Simulation summary

[r2SCAN] Cs2YbBrCl3 in Immm: ρ_calc = 4.034 g/cm^3, mean NN distance = 2.912 Å, cell length a = 5.324 Å, unit-cell parameter b = 5.584 Å, length of lattice vector c = 17.31 Å, average distance from Cl to the nearest atom = 2.681 Å
[HSE06] Ca4GeTe5 in I4: ρ_calc = 4.559 g/cm^3, mean NN distance = 3.047 Å, cell length a = 9.996 Å, length of lattice vector c = 6.350 Å, average distance from Te to the nearest atom = 3.016 Å
[HSE06] Cu2Ga6AsP3Te4 in Fmm2: ρ_calc = 5.286 g/cm^3, mean NN distance = 2.462 Å, cell length a = 8.095 Å, unit-cell parameter b = 8.097 Å, length of lattice vector c = 23.46 Å, mean bond length at the As site for 4-fold coordination = 2.472 Å
[HSE06+D3] AlGaS2F2 in Pm: ρ_calc = 2.839 g/cm^3, mean NN distance = 1.897 Å, average distance from Ga to the nearest atom = 1.762 Å, average distance from Al to the nearest atom = 1.651 Å
[r2SCAN] CoNiAu2Sn8 in I4/mmm: ρ_calc = 9.033 g/cm^3, mean NN distance = 2.743 Å, cell length a = 6.363 Å, length of lattice vector c = 13.27 Å, mean bond length at the Ni site for 8-fold coordination = 2.728 Å, mean bond length at the Co site for 8-fold coordination = 2.716 Å
[PBEsol] Co4Pt6Ni2Cu3Au in P1: ρ_calc = 15.31 g/cm^3, mean NN distance = 2.522 Å, cell length a = 4.507 Å, unit-cell parameter b = 5.351 Å, length of lattice vector c = 9.474 Å, mean bond length at the Cu site for 12-fold coordination = 2.681 Å
[r2SCAN] Pt2CuAgBi4 in P2/m: ρ_calc = 12.37 g/cm^3, mean NN distance = 2.789 Å, mean bond length at the Ag site for 8-fold coordination = 2.940 Å, mean bond length at the Cu site for 8-fold coordination = 2.887 Å
[r2SCAN] MgSc5CuNi5 in Cm: ρ_calc = 5.399 g/cm^3, mean NN distance = 2.683 Å, cell length a = 14.69 Å, unit-cell parameter b = 4.453 Å, length of lattice vector c = 6.294 Å, ∠(a, c) of the conventional cell = 115.1 °
[r2SCAN] Ag4Cu2Ni3 in Cm: ρ_calc = 9.875 g/cm^3, mean NN distance = 2.524 Å, cell length a = 9.640 Å, unit-cell parameter b = 2.801 Å, length of lattice vector c = 9.759 Å, ∠(a, c) of the conventional cell = 110.3 °
[r2SCAN] Sr3CaAu6Ag2 in F222: ρ_calc = 9.444 g/cm^3, mean NN distance = 2.906 Å, cell length a = 7.664 Å, unit-cell parameter b = 9.522 Å, length of lattice vector c = 16.39 Å, mean bond length at the Sr site for 12-fold coordination = 3.353 Å
[r2SCAN] NbPtCuNi3 in R3m: ρ_calc = 11.86 g/cm^3, mean NN distance = 2.480 Å, cell length a = 4.716 Å, length of lattice vector c = 11.51 Å, mean bond length at the Cu site for 6-fold coordination = 2.352 Å, mean bond length at the Ni site for 6-fold coordination = 2.356 Å
[PBEsol] FeRu3Co2Ni2 in Fmm2: ρ_calc = 10.68 g/cm^3, mean NN distance = 2.509 Å, cell length a = 5.075 Å, unit-cell parameter b = 7.199 Å, length of lattice vector c = 10.12 Å, mean bond length at the Ru site for 12-fold coordination = 2.540 Å
[PBEsol] CoRuNiGa3 in I4/mmm: ρ_calc = 9.637 g/cm^3, mean NN distance = 2.511 Å, cell length a = 4.148 Å, length of lattice vector c = 17.14 Å, mean bond length at the Co site for 8-fold coordination = 2.527 Å, mean bond length at the Ru site for 8-fold coordination = 2.527 Å
[r2SCAN] TaVSi in P-62m: ρ_calc = 9.811 g/cm^3, mean NN distance = 2.516 Å, cell length a = 6.691 Å, length of lattice vector c = 3.404 Å, mean bond length at the Si site for 6-fold coordination = 2.531 Å
[r2SCAN] Zr3VMo2Ge4 in Amm2: ρ_calc = 7.860 g/cm^3, mean NN distance = 2.585 Å, cell length a = 3.735 Å, unit-cell parameter b = 9.709 Å, length of lattice vector c = 9.403 Å, mean bond length at the V site for 6-fold coordination = 2.638 Å
[r2SCAN] Zr5BN4 in I4/m: ρ_calc = 6.919 g/cm^3, mean NN distance = 2.306 Å, cell length a = 7.361 Å, length of lattice vector c = 4.632 Å, mean bond length at the Zr site for 6-fold coordination = 2.324 Å
[PBEsol] CdSn8 in I4/mmm: ρ_calc = 7.591 g/cm^3, mean NN distance = 3.241 Å, cell length a = 10.38 Å, length of lattice vector c = 4.315 Å, mean bond length at the Sn site for 12-fold coordination = 3.331 Å
[rev-vdW-DF2] Ba2Cd2P2BrCl in Pm: ρ_calc = 4.668 g/cm^3, mean NN distance = 2.860 Å, mean bond length at the Cl site for 3-fold coordination = 3.052 Å, mean bond length at the Br site for 3-fold coordination = 3.213 Å
[PBEsol] Zn3HgS2Se2 in C2: ρ_calc = 5.789 g/cm^3, mean NN distance = 2.382 Å, cell length a = 12.51 Å, unit-cell parameter b = 5.626 Å, length of lattice vector c = 5.630 Å, ∠(a, c) of the conventional cell = 116.4 °
[r2SCAN] SrAs2SeS3 in P1: ρ_calc = 3.522 g/cm^3, mean NN distance = 2.349 Å, cell length a = 5.729 Å, unit-cell parameter b = 5.960 Å, length of lattice vector c = 6.223 Å, average distance from S to the nearest atom = 2.213 Å
[r2SCAN] CrZn4Ir4 in Cm: ρ_calc = 14.41 g/cm^3, mean NN distance = 2.611 Å, cell length a = 11.53 Å, unit-cell parameter b = 3.733 Å, length of lattice vector c = 8.026 Å, ∠(a, c) of the conventional cell = 133.8 °
[r2SCAN] Pd2CoNiSb8 in P-1: ρ_calc = 8.316 g/cm^3, mean NN distance = 2.566 Å, cell length a = 6.347 Å, unit-cell parameter b = 6.404 Å, length of lattice vector c = 6.411 Å, mean bond length at the Ni site for 6-fold coordination = 2.598 Å
[r2SCAN] Ba2Cu3O5 in Cmmm: ρ_calc = 6.054 g/cm^3, mean NN distance = 2.081 Å, cell length a = 3.983 Å, unit-cell parameter b = 19.52 Å, length of lattice vector c = 3.848 Å, mean bond length at the Ba site for 8-fold coordination = 2.773 Å
[r2SCAN] TaNbRu3 in Cmcm: ρ_calc = 12.24 g/cm^3, mean NN distance = 2.621 Å, cell length a = 4.490 Å, unit-cell parameter b = 15.53 Å, length of lattice vector c = 4.491 Å, mean bond length at the Ta site for 8-fold coordination = 2.686 Å
[PBEsol] Au12In3Sb in Fmm2: ρ_calc = 16.17 g/cm^3, mean NN distance = 2.883 Å, mean bond length at the In site for 12-fold coordination = 2.944 Å, mean bond length at the Sb site for 12-fold coordination = 2.983 Å
[r2SCAN] HfTi7Mo6 in Pm: ρ_calc = 7.876 g/cm^3, mean NN distance = 2.704 Å, cell length a = 7.105 Å, unit-cell parameter b = 4.465 Å, length of lattice vector c = 7.775 Å, ∠(a, c) of the conventional cell = 111.4 °
[PBEsol] Ba4ZnAg3Pb4 in Imm2: ρ_calc = 7.717 g/cm^3, mean NN distance = 3.064 Å, cell length a = 4.888 Å, unit-cell parameter b = 18.24 Å, length of lattice vector c = 8.528 Å, mean bond length at the Zn site for 3-fold coordination = 2.794 Å
[HSE06] KRbTiBrCl5 in Imm2: ρ_calc = 2.721 g/cm^3, mean NN distance = 2.630 Å, cell length a = 7.134 Å, unit-cell parameter b = 7.178 Å, length of lattice vector c = 10.24 Å, mean bond length at the Rb site for 12-fold coordination = 3.597 Å
[HSE06] Sr4Ag4Te3SBr4 in I4mm: ρ_calc = 5.639 g/cm^3, mean NN distance = 2.921 Å, cell length a = 6.782 Å, length of lattice vector c = 19.42 Å, mean bond length at the Te site for 4-fold coordination = 2.942 Å, mean bond length at the S site for 4-fold coordination = 2.678 Å
[r2SCAN] Hf4Mn2Ir4NiPtAl4 in I-42m: ρ_calc = 13.51 g/cm^3, mean NN distance = 2.669 Å, cell length a = 6.184 Å, length of lattice vector c = 12.56 Å, mean bond length at the Ni site for 8-fold coordination = 2.693 Å, mean bond length at the Pt site for 8-fold coordination = 2.749 Å
[HSE06] Na2CdSiSe2S2 in C2: ρ_calc = 3.691 g/cm^3, mean NN distance = 2.425 Å, cell length a = 9.351 Å, unit-cell parameter b = 7.807 Å, length of lattice vector c = 6.575 Å, ∠(a, c) of the conventional cell = 130.0 °
[PBEsol] MgAgPdZn in Pmmm: ρ_calc = 8.232 g/cm^3, mean NN distance = 2.732 Å, mean bond length at the Ag site for 12-fold coordination = 2.799 Å, mean bond length at the Pd site for 12-fold coordination = 2.799 Å